{"formula": "Si2CGe", "sg": "Pmm2", "case": "Co substituting for Si (next to 2 Ge and 2 Si), 1 in 16", "xc": "PBE", "density of states within about 0.4 eV of the Fermi level [states/eV per atom]": 0.203}
{"formula": "Ni₇IrGe₂Si₆", "sg": "Pm, no. 6", "case": "neutral native Si interstitial, 32 atoms per supercell", "xc": "r2SCAN", "density of states within about 0.4 eV of the Fermi level [states/eV per atom]": 0.286}
{"formula": "Ni₄CoSi₁₀", "sg": "Immm, no. 71", "case": "In atom occupying a Si lattice site (next to 2 Co, 2 Ni and 6 Si), 10% In-doped", "xc": "PBE", "remark": "doubtful: the average over energy may be far from the value at the Fermi level itself, and can even change the other way", "density of states within about 0.4 eV of the Fermi level [states/eV per atom]": 0.256}
{"formula": "ZrHfAl₄C₅", "sg": "R3m, no. 160", "xc": "PBEsol", "density of states within about 0.4 eV of the Fermi level [states/eV per atom]": 0.156}
{"formula": "TiTa₇C₈", "sg": "Pmmm, no. 47", "xc": "PBE", "density of states within about 0.4 eV of the Fermi level [states/eV per atom]": 0.311}
{"formula": "Hf₂Ti₃C₂N₃", "sg": "R3m, no. 160", "case": "W atom occupying a Hf lattice site (site 1 of 2), 1 in every 8 substituted", "xc": "PBE", "density of states within about 0.4 eV of the Fermi level [states/eV per atom]": 0.322}
{"formula": "Al₃Ir₂Mn₃", "sg": "P6̄m2, no. 187", "xc": "TPSS", "density of states within about 0.4 eV of the Fermi level [states/eV per atom]": 0.481, "largest spin moment on one atom [μB]": 3.580}
{"formula": "Ag₂Na", "sg": "Fd3̄m, no. 227", "xc": "PBE", "density of states within about 0.4 eV of the Fermi level [states/eV per atom]": 0.289}
{"formula": "AlB2-type hafnium diboride", "sg": "P6/mmm, no. 191", "case": "neutral vacant Hf site, 24 atoms per supercell", "xc": "PBE", "density of states within about 0.4 eV of the Fermi level [states/eV per atom]": 0.156}
{"formula": "CoCdAs", "sg": "P4/nmm", "case": "neutral As interstitial, 24-atom cell", "xc": "PBEsol", "density of states within about 0.4 eV of the Fermi level [states/eV per atom]": 0.589, "spin polarisation near the Fermi level [%]": -4.26, "net spin moment of the cell [μB]": 1.364, "largest spin moment on one atom [μB]": 0.209}
{"formula": "ZrHf₃C₄", "sg": "R3̄m, no. 166", "case": "neutral vacant Hf site (site 1 of 2), 32 atoms per supercell", "xc": "PW91", "density of states within about 0.4 eV of the Fermi level [states/eV per atom]": 0.300}
{"formula": "MoVB₄", "sg": "Pmmm, no. 47", "case": "Nb atom occupying a vanadium lattice site, 1 in every 4 substituted", "xc": "PBE", "density of states within about 0.4 eV of the Fermi level [states/eV per atom]": 0.448}
{"formula": "HfOTe", "sg": "P3m1, no. 156", "case": "N atom occupying an O lattice site, 11.1% N-doped", "xc": "r2SCAN+rVV10", "density of states within about 0.4 eV of the Fermi level [states/eV per atom]": 0.116}
{"formula": "ZrHf₅N₆", "sg": "P3̄m1, no. 164", "case": "neutral vacant Hf site (site 2 of 3), 36 atoms per supercell", "xc": "PBE", "density of states within about 0.4 eV of the Fermi level [states/eV per atom]": 0.270}
{"formula": "Ga3AsSb2", "sg": "P3m1", "case": "neutral H interstitial, 24-atom cell", "xc": "PBEsol", "density of states within about 0.4 eV of the Fermi level [states/eV per atom]": 0.123}
{"formula": "AlZr₂C MAX phase", "sg": "P6₃/mmc, no. 194", "case": "B atom occupying a C lattice site, 12.5% B-doped", "xc": "r2SCAN", "remark": "doubtful: the average over energy may be far from the value at the Fermi level itself, and can even change the other way", "density of states within about 0.4 eV of the Fermi level [states/eV per atom]": 0.376}
{"formula": "D0a Ni₃Ta", "xc": "PBE", "density of states within about 0.4 eV of the Fermi level [states/eV per atom]": 0.634}
{"formula": "NbTiSiGe", "sg": "Cm, no. 8", "case": "Mn atom occupying a Ti lattice site, 1 in every 8 substituted", "xc": "r2SCAN", "density of states within about 0.4 eV of the Fermi level [states/eV per atom]": 0.445, "spin polarisation near the Fermi level [%]": 2.53, "net spin moment of the cell [μB]": 3.407, "largest spin moment on one atom [μB]": 3.310}
{"formula": "Pt₃SSe₅", "sg": "P3m1, no. 156", "case": "Sb atom occupying a Se lattice site (site 3 of 5), 5% Sb-doped", "xc": "rev-vdW-DF2", "density of states within about 0.4 eV of the Fermi level [states/eV per atom]": 0.254}
{"formula": "Ni₂Co₃Si₁₀", "sg": "C2/m, no. 12", "xc": "LDA", "density of states within about 0.4 eV of the Fermi level [states/eV per atom]": 0.215}
{"formula": "Ni₃CoSi₈", "sg": "Pm3̄m, no. 221", "xc": "MS2", "density of states within about 0.4 eV of the Fermi level [states/eV per atom]": 0.188}
{"formula": "Pt₂GeSi", "sg": "Pmn2₁, no. 31", "xc": "r2SCAN", "density of states within about 0.4 eV of the Fermi level [states/eV per atom]": 0.239}
{"formula": "face-centered cubic aluminum", "case": "In on a lattice site, 12.5% In-doped", "xc": "r2SCAN", "density of states within about 0.4 eV of the Fermi level [states/eV per atom]": 0.383}
{"formula": "Li2AuGe", "sg": "F-43m", "xc": "LDA", "remark": "doubtful: the k-mesh, or the interpolation on it, may be too coarse", "density of states within about 0.4 eV of the Fermi level [states/eV per atom]": 0.244}